Computed values

* CoB (Cmcm, No. 63): GGA-PBE magnetic moment 0.00 μB/atom